Calculated properties

We ran HSE06 hybrid DFT on ordered In₀.₄Sc₀.₄Al₀.₂N (R3m, No. 160) and found that its computed band gap is 2.11 eV. When 10H-SiC (P3m1) is calculated with HSE06 hybrid DFT, the computed band gap is 2.90 eV. When SiC (phase not stated) is measured, the band gap is 3.23 eV (one of several polytypes). We ran HSE06 hybrid DFT on Sc2ZnGeN4 (I-4) and found that its computed band gap is 3.99 eV. When AsCl2Br (P1) (at 4 GPa) is calculated with HLE17, the computed band gap is 2.47 eV.